DFT results

r2SCAN gives La6Ru2Ag (space group C2/m) a shear modulus G of 18.4 GPa, a Young's modulus of elasticity of 48.3 GPa, a negative ratio of transverse to axial strain of 0.31, a calculated density of 7.49 g cm⁻³, an incompressibility K of 42.5 GPa and a universal elastic anisotropy index of 0.82. r2SCAN predicts that Sr4Mg3Al5 (space group P63/mmc) has a shear modulus G of 30.2 GPa, a Young's modulus of elasticity of 71.9 GPa, a negative ratio of transverse to axial strain of 0.19, a calculated density of 2.94 g cm⁻³, an incompressibility K of 38.5 GPa and a universal elastic anisotropy index of 0.00. r2SCAN+rVV10 predicts that Bi₄As₃Te (space group Pm) has a shear modulus G of 15.1 GPa, a Young's modulus of elasticity of 40.5 GPa, a negative ratio of transverse to axial strain of 0.34, a calculated density of 8.45 g cm⁻³, an incompressibility K of 41.7 GPa and a universal elastic anisotropy index of 5.6. r2SCAN predicts that TlAg6F12 (space group R-3) has a shear modulus G of 12.3 GPa, a Young's modulus of elasticity of 34.6 GPa, a negative ratio of transverse to axial strain of 0.41, a calculated density of 6.24 g cm⁻³, an incompressibility K of 64.2 GPa and a universal elastic anisotropy index of 0.26. r2SCAN+rVV10 predicts that C₈H₆AgN₃O₂ (space group P2₁/c) has a shear modulus G of 5.3 GPa, a Young's modulus of elasticity of 14.4 GPa, a negative ratio of transverse to axial strain of 0.36, a calculated density of 2.35 g cm⁻³, an incompressibility K of 15.4 GPa and a universal elastic anisotropy index of 9.6. r2SCAN predicts that NiCoSi₄ (space group R-3m) has a shear modulus G of 87.7 GPa, a Young's modulus of elasticity of 228 GPa, a negative ratio of transverse to axial strain of 0.30, a calculated density of 5.03 g cm⁻³, an incompressibility K of 188 GPa and a universal elastic anisotropy index of 0.67. r2SCAN predicts that Cu₆SrGe₂ (space group P4/mmm) has a shear modulus G of 47.0 GPa, a Young's modulus of elasticity of 121 GPa, a negative ratio of transverse to axial strain of 0.28, a calculated density of 7.36 g cm⁻³, an incompressibility K of 93.3 GPa and a universal elastic anisotropy index of 1.5. r2SCAN gives RhNi₃La₂ (space group R-3m) a shear modulus G of 29.6 GPa, a Young's modulus of elasticity of 82.1 GPa, a negative ratio of transverse to axial strain of 0.38, a calculated density of 9.16 g cm⁻³, an incompressibility K of 119 GPa and a universal elastic anisotropy index of 0.29. r2SCAN predicts that Au₄Mg₂YBa (space group R-3m) has a shear modulus G of 23.4 GPa, a Young's modulus of elasticity of 62.1 GPa, a negative ratio of transverse to axial strain of 0.33, a calculated density of 9.21 g cm⁻³, an incompressibility K of 58.3 GPa and a universal elastic anisotropy index of 0.20. r2SCAN gives Fe₄TaY (space group F-43m) a shear modulus G of 73.4 GPa, a Young's modulus of elasticity of 185 GPa, a negative ratio of transverse to axial strain of 0.26, a calculated density of 9.11 g cm⁻³, an incompressibility K of 131 GPa and a universal elastic anisotropy index of 0.10. r2SCAN gives Pt₉YSb₂ (space group P4/mmm) a shear modulus G of 45.6 GPa, a Young's modulus of elasticity of 127 GPa, a negative ratio of transverse to axial strain of 0.39, a calculated density of 17.2 g cm⁻³, an incompressibility K of 201 GPa and a universal elastic anisotropy index of 0.25. r2SCAN predicts that AlMo₅V₆ (space group Immm) has a shear modulus G of 76.9 GPa, a Young's modulus of elasticity of 207 GPa, a negative ratio of transverse to axial strain of 0.34, a calculated density of 7.87 g cm⁻³, an incompressibility K of 221 GPa and a universal elastic anisotropy index of 0.42. r2SCAN predicts that ZrMgSc₂N (space group P4/mmm) has a shear modulus G of 81.3 GPa, a Young's modulus of elasticity of 195 GPa, a negative ratio of transverse to axial strain of 0.20, a calculated density of 3.99 g cm⁻³, an incompressibility K of 108 GPa and a universal elastic anisotropy index of 0.07. r2SCAN predicts that ordered In₀.₂₅Ga₀.₆₂₅Al₀.₁₂₅ (space group P-1) has a shear modulus G of 18.7 GPa, a Young's modulus of elasticity of 50.1 GPa, a negative ratio of transverse to axial strain of 0.34, a calculated density of 6.12 g cm⁻³, an incompressibility K of 49.0 GPa and a universal elastic anisotropy index of 2.3. r2SCAN+rVV10 predicts that MoO₅Te (space group P2₁/c) has a shear modulus G of 14.7 GPa, a Young's modulus of elasticity of 39.1 GPa, a negative ratio of transverse to axial strain of 0.33, a calculated density of 5.36 g cm⁻³, an incompressibility K of 35.9 GPa and a universal elastic anisotropy index of 9.9. r2SCAN gives MoZr₄C₅ (space group R-3m) a shear modulus G of 179 GPa, a Young's modulus of elasticity of 434 GPa, a negative ratio of transverse to axial strain of 0.21, a calculated density of 6.96 g cm⁻³, an incompressibility K of 252 GPa and a universal elastic anisotropy index of 0.04.